First-principles data

Task: estimate the RPBE-D3//r2SCAN+rVV10 result for H2/α-cristobalite SiO2(101) with 4.9 F nm⁻² (molecularly adsorbed at 0.61 per nm²) (remark: not checked against measurements).
Answer: adsorption energy (negative if bound) -0.09 eV

Task: estimate the PBEsol on r2SCAN+rVV10 geometries result for a vacuum-separated Hf0.5Zr0.5O2 (-111) slab containing 6 cation layers and constructed from the monoclinic structure (space group P21/c) (Hf/Zr alternating planes, bare surfaces, 2 In_Hf and 1 V_O per 44 Å² cell, dopants in the central layers) (remark: not checked against measurements).
Answer: solution energy (taking up bixbyite In2O3 and giving off monoclinic HfO2) 0.993 eV per In and magnitude of the change on doping in the vacuum-level step 0.13 eV

Task: estimate the r²SCAN result for interstitial H in amorphous In-Hf oxide (In:Hf = 5:1) (mean over O sites bonded to 1 In + 2 Hf) (remark: a learned potential made the glass; not checked against measurements).
Answer: energy relative to the average O site (charge +1) 0.10 eV

Q: What does ωB97X-D3(BJ) give for the protonolysis reaction SiH2INH2(g) + NH3(g) → SiH2(NH2)2(g) + HI(g)?
A: The transition-state entropy at 298 K and 1 bar (relative to the separated reactants, singlet path, step 2 of 2) is -143.5 J/(mol K) and the zero-point contribution to the transition-state enthalpy (relative to the separated reactants, singlet path, step 2 of 2) is -5.0 kJ/mol.

Q: What does r2SCAN + T-matrix give for a Ga_{B} center in cubic boron phosphide (electrically neutral) (remark: not checked against measurements)?
A: The lowest resonant phonon-scattering frequency (sharp or broad, from the scattering phase shifts) is 4.9 THz.

Task: estimate the GGA-PBEsol result for a neutral 180° domain wall in monolayer NbOF2 of the NbOI2 type (started between two pairs of chains, two walls per 2 cells) (remark: not checked against measurements; the wall may be at a saddle, and functionals differ widely).
Answer: wall energy (negative if stripes are preferred) -0.96 meV/Å and peak polar displacement between the walls as a share of the uniform layer's 1.08

Task: estimate the RPBE result for H diffusion along the coincidence interface of Cu(111) with Ti(0001) (matched at 4:3 surface cells, rotated by 30°, Ti strained by -0.6% and -0.6%) (remark: the same calculation in r2SCAN missed its lab check; an idealized interface; the defect probably lies lower away from the interface).
Answer: activation energy including any defect formation (along [-101]) 0.35 eV, activation energy including any defect formation (along [1-21]) 0.35 eV, activation energy in the easiest direction minus the bulk's 0.04 eV and activation energy in the easiest direction minus the bulk's, plus the segregation energy -0.69 eV

Q: What does r2SCAN+rVV10 give for anatase TiO2:In,P (1 In and 1 P at Ti sites, 16-formula-unit cell) (lowest in energy of the configurations tested, no applied stress, space group Pm) (remark: not checked against measurements)?
A: The effective coordination number of In is 4.8, the largest displacement of In from its ideal site is 0.05 Å, the mean bond length of P is 1.554 Å, the shortest bond of P is 1.542 Å, the effective coordination number of P is 4 and the largest displacement of P from its ideal site is 0.47 Å.

Q: What does LAK on r2SCAN geometries give for a Zn atom (bonded to 4 O; 2.23 Å from the defect) at an O vacancy (charge +2; the missing O was bonded to 2 In, 1 Ga and 1 Zn; nearest metals Zn at 2.2 Å, In at 2.3 Å, In at 2.3 Å, Ga at 2.9 Å and Ga at 3.2 Å) in amorphous In-Ga-Zn-O (In:Ga:Zn = 1:3:2) (remark: such values missed their lab check; a learned potential made the glass)?
A: The quadrupole coupling C_Q of ⁶⁷Zn is -21.8 MHz.

Q: What does r2SCAN molecular dynamics give for a recoiling As atom in AlAs (F-43m) (bonded to 4 Al, 144-atom cell at 0 K, kicked about 3° off [111], 68° from pointing at a bonded neighbour, on a line that passes 2.1 Å from the Al atom 4.2 Å ahead, one trajectory after a recoil of 14.3 eV)?
A: The distance of the struck atom from its site (at 675.8 fs) is 3.87 Å and the distance of the struck atom from its site (at 1011.81 fs) is 4.07 Å.

Q: What does rev-vdW-DF2 give for the band of the antisymmetric C-H stretch of CH3 bonded to C (12 modes per cell) at the reacting site after the step Si-H* + Hf(NEt2)4 → Si-Hf(NEt2)3* + HNEt2 on H-terminated Si(100)-(2×1) (one H per dimer atom) (supercell cross-section 1.2 nm²) (remark: the product may have lower forms)?
A: The harmonic wavenumber (intensity-weighted mean) is 3007 cm-1.

Q: What does r²SCAN give for an O atom (bonded to 3 Ga; 2.75 Å from the defect) at an O vacancy holding one H (charge +1; as H on metal; the missing O was bonded to 3 Ga; nearest metals Ga at 1.7 Å, Ga at 1.9 Å, Ga at 2.8 Å, Ga at 2.9 Å and Ga at 3.2 Å) in a-Ga2O3 (remark: such values missed their lab check; a learned potential made the glass)?
A: The quadrupole coupling C_Q of ¹⁷O is 5.70 MHz and the field-gradient asymmetry η is 0.48.

Q: What does HSE give for an extra Br atom at the dangling bond of a C atom bound to three Si atoms near the interface of SiO2 on the (0001) and (000-1) faces of 4H-SiC (at a depth of 0.9 Å in 4H-SiC, measured from interface 2 between its C face (000-1) and SiO2) (remark: one site in one model; its depth differs with its charge; this method missed its lab check)?
A: The isotropic O-17 hyperfine coupling of the atom with the most spin (charge state +1) is -39.5 MHz.

Task: estimate the r2SCAN+rVV10 on rescaled rev-vdW-DF2 geometries result for Ru in place of one Ti atom 3.1 Å below the Si/Ti-terminated TiSi(210) surface (axes b < c < a) (remark: the same calculation in rev-vdW-DF2 missed its lab check on pure metals).
Answer: substitution energy (Ru taken from solid Ru, Ti returned to solid Ti) 1.38 eV and segregation energy (from the like site 5.1 Å deep, negative if this site is favored) -0.04 eV

Q: What does DD-PBE0 on HSE06 geometries give for Al on Zr's site next to Y on Zr's site in monoclinic ZrO2 (P21/c) (charge -1, spin 1/2, about C1 symmetry, nucleus: Zr with 7 O at 2.03 to 2.35 Å, 2.17 Å from the atom with the most spin) (remark: this charge is never the stable one; the isotropic part lacks core polarization)?
A: The axial ⁹¹Zr hyperfine coupling b (A∥ = a + 2b) is -0.82 MHz.

Q: What does rev-vdW-DF2//r2SCAN+rVV10 give for the reaction AsH3(g) → AsH2* + H* (dissociative adsorption; AsH2 goes to the Ga atom and H to the Sb atom) at two bonded surface atoms (bare Ga and bare Sb) on GaSb(110) clean surface (periodic surface cell, 1.58 nm²) (remark: r2SCAN+rVV10 missed its lab check on barriers)?
A: The activation barrier (from the adsorbed state) is 0.96 eV, the transition-state energy (relative to the separated reactants) is 0.48 eV and the reverse barrier is 0.62 eV.

Q: What does DD-PBE0 on HSE06 geometries give for the S_{N}-S_{N} associate in wurtzite aluminum nitride (P6_3mc, No. 186) (charge -1, spin 1/2, about Cs symmetry, nucleus: Al with 4 N at 1.88 to 1.91 Å, 3.27 Å from the atom with the most spin) (remark: the isotropic part lacks core polarization)?
A: The isotropic ²⁷Al hyperfine coupling a is 36.5 MHz and the axial ²⁷Al hyperfine coupling b (A∥ = a + 2b) is 1.45 MHz.

Q: What does r²SCAN give for a Zn atom (bonded to 3 O; to 4 O without the defect; 1.54 Å from the defect) at an O vacancy with one H 2.2 Å away (charge -1; as H on metal; the missing O was bonded to 1 In and 3 Zn; the metals nearest to the vacant site are Zn at 1.5 Å, In at 1.9 Å, Zn at 2.4 Å, Zn at 2.5 Å and Zn at 3.7 Å) in amorphous In-Ga-Zn-O (In:Ga:Zn = 2:1:2) (remark: not checked against measurements; a learned potential made the glass; metals trap two of the electrons, and in HSE06 such forms are almost never as stable as charge +1; without the cell's charged background, about 0.2 eV higher per unit of positive charge; with the core hole its sign may differ)?
A: The initial-state Zn 1s binding-energy shift (relative to its element's mean in the defect-free film) is 0.82 eV and the initial-state Zn 1s binding-energy shift (relative to the same atom without the defect) is 0.85 eV.

Q: What does RPBE give for a regular Si-O bond near the interface of Si4O5N2 on Si(001) (1.4 Å into the amorphous Si4O5N2 from interface 1, total charge 0, reaction: among the atoms of Si-O + H2, a step that breaks H-H and forms Si-H and O-H) (remark: one path at one site in one model; a more direct path may be much lower; not checked against measurements)?
A: The energy of the transition state relative to the neutral site alone and H2 in the gas is 2.97 eV.

Q: What does HSE06 ΔSCF on r2SCAN geometries give for the N_{i}-N_{i} associate in 4H-silicon carbide (P6_3mc, No. 186) (4H polytype, charge -2, on the C site with 4 Si at 1.88 to 1.90 Å, atom: N with 1 C at 1.44 Å and 3 Si at 1.81 to 1.85 Å, part of the defect) (remark: such values missed their lab check)?
A: The core-level N 1s binding-energy shift (relative to N on C's site at charge +1) is -4.36 eV.

Task: estimate the r2SCAN+rVV10 result for an adsorbed Nb monomer on the half-monolayer (2×1) phase of O on W(110) (O in threefold hollow sites) (including reactions with the surface) (remark: this method missed its lab check; it reacts with the surface, and a lower structure may well be missing).
Answer: binding energy against the free atom (positive if bound) 5.56 eV

Q: What does RPBE//r2SCAN+rVV10 give for the reaction Al(CH3COO)2* + F* → Al vacancy + AlF(CH3COO)2(g) at a top Al atom (originally bonded to 3 O and 3 F) on fluorinated α-Al2O3(0001) with 15.3×10¹⁴ F/cm² (1.37 nm^2 surface supercell) (remark: not checked against measurements)?
A: The desorption energy of the etch product is 0.16 eV.

Q: What does ωB97M-V//PBE0-D3(BJ) give for the gas-phase reaction Ti(iPr)(OMe)3 → Ti(OMe)3 + iPr?
A: The Gibbs energy of reaction at 500 K and 1 bar is 98 kJ/mol and the Gibbs energy of reaction at 700 K and 1 bar is 57 kJ/mol.

Task: estimate the RPBE ΔSCF on r2SCAN+rVV10 geometries result for an O atom (in C4CrO4; bonded to C; one of 3 alike) of reacted Cr(CO)6 (split into C4CrO4 (on Ir), CO2 (with O from the slab, with no bond to the surface) and CO (on Ir)) on O-covered Ir(111) (0.25 ML, fcc sites, 2×2) (adsorbed at a surface density of 0.98 × 10¹⁴ per cm²) (remark: its lab check passed, but had no case like this; other products may be lower).
Answer: core-level O 1s binding energy (from the Fermi level, calibrated to one measured line) 531.99 eV